LiPd$_2$Sn in Fm$\bar{3}$m, copper substitutional on palladium (Cu$_{Pd}$), site fraction 1/16 by r²SCAN => unit-cell parameter a 6.290 Å, ⟨d⟩ from the doped site to its 8 NNs 2.682 Å, relative change in mean atomic volume -0.255 %
Ge2STe in Pmn21 by rev-vdW-DF2 => unit-cell parameter a 3.949 Å, unit-cell parameter b 11.03 Å, lattice parameter c 4.540 Å, theoretical density 5.121 g/cm3, mean NN distance 2.592 Å, mean bond length at the Te site for 3-fold coordination 2.762 Å
Ca$_4$Te$_3$Se in Pm$\bar{3}$m, bismuth substitutional on calcium (Bi$_{Ca}$) (next to 2 Se and 4 Te), doped with 25% bismuth by GGA-PBEsol => unit-cell parameter a 6.256 Å, ⟨d⟩ from the doped site to its 6 NNs 3.128 Å, relative change in mean atomic volume 2.501 %
Sc$_2$AlN$_3$ in P$\bar{3}$m1 by GGA-PBE => unit-cell parameter a 3.101 Å, lattice parameter c 7.539 Å, theoretical density 4.203 g/cm3, mean NN distance 2.171 Å, min. internuclear distance 2.121 Å
NbWMo in Fmm2 by GGA-PBE => unit-cell parameter a 3.209 Å, unit-cell parameter b 4.553 Å, lattice parameter c 13.61 Å, theoretical density 12.45 g/cm3, mean NN distance 2.740 Å, min. internuclear distance 2.718 Å
SiGe in P3m1, bismuth substitutional on germanium (Bi$_{Ge}$) (site 5 of 6), site fraction 1/18 by GGA-PBEsol => unit-cell parameter a 3.957 Å, lattice parameter c 19.34 Å, ⟨d⟩ from the doped site to its 4 NNs 2.673 Å, relative change in mean atomic volume 1.939 %
TiCoSb (titanium cobalt antimonide) in R3m, iron substitutional on cobalt (Fe$_{Co}$), (111) biaxial strain ε$_∥$ = -2% (ordered-cell indexing), 25% Fe by GGA-PBEsol => unit-cell parameter a 4.031 Å, lattice parameter c 10.34 Å, ⟨d⟩ from the doped site to its 8 NNs 2.503 Å, relative change in mean atomic volume 0.749 %
PtTe$_2$ (platinum ditelluride) in C2/m by PBE+D3(BJ) => unit-cell parameter a 7.015 Å, unit-cell parameter b 4.051 Å, lattice parameter c 5.090 Å, theoretical density 10.34 g/cm3, mean NN distance 2.705 Å, mean bond length at the Pt site for 6-fold coordination 2.705 Å [experiment: PtTe2 (moncheite, P-3m1): density 10.16 g/cm³]
CaCd$_2$P$_2$ in P$\bar{3}$m1, silicon substitutional on phosphorus (Si$_{P}$), site fraction 1/12 by r²SCAN => unit-cell parameter a 4.294 Å, lattice parameter c 7.067 Å, ⟨d⟩ from the doped site to its 7 NNs 2.803 Å, relative change in mean atomic volume 0.415 %
Ta$_3$NbN$_4$O$_4$ in Cm, titanium substitutional on tantalum (Ti$_{Ta}$) (site 1 of 3), site fraction 1/12 by r²SCAN => unit-cell parameter a 12.99 Å, unit-cell parameter b 3.855 Å, lattice parameter c 6.737 Å, ⟨d⟩ from the doped site to its 6 NNs 2.030 Å, relative change in mean atomic volume -0.454 %
Cu$_4$CdZnSn$_2$S$_8$ in P$\bar{4}$2m, antimony substitutional on tin (Sb$_{Sn}$) (site 2 of 2), site fraction 1/4 by GGA-PBEsol => unit-cell parameter a 5.476 Å, lattice parameter c 10.82 Å, ⟨d⟩ from the doped site to its 4 NNs 2.536 Å, relative change in mean atomic volume 0.649 %
Ga3Al3P2As4 in P3m1 by GGA-PBEsol => unit-cell parameter a 3.960 Å, lattice parameter c 19.39 Å